Formula & Symmetry & Functional & m$_{h}$* (harmonic average over directions) [mₑ] & Modulus of rigidity (Hill average) [GPa] & Hill Young's modulus E$_{H}$ [GPa] & Elastic constant C$_{11}$ [GPa] & Elastic constant C$_{12}$ [GPa] \\
\hline
Ba3CaTe4 & P4/mmm & GGA-PBEsol & 0.359 & 18.70 & 47.31 & 57.02 & 33.36 \\